DFT results

Within hybrid DFT (HSE06), a sodium dopant on a cadmium site (NaCd) in wurtzite CdS in P63mc (remark: this charge state isn't settled) is found to have a nearest-neighbour Na–S distance, charge state +1 of 2.54 Å and a displacement of Na from the lattice site in charge state +1 of 0.65 Å.